Simulation summary

- (010)-oriented CaScNi2Al4 surface (Amm2), 10.0 Å thick film: r2SCAN meta-GGA electronic density of states near the Fermi level (within about 0.2 eV) 0.569 states/eV per atom
- (110)-oriented TaAu5 surface (C2/m), 5.6 Å thick film: r2SCAN meta-GGA electronic density of states near the Fermi level (within about 0.2 eV) 0.394 states/eV per atom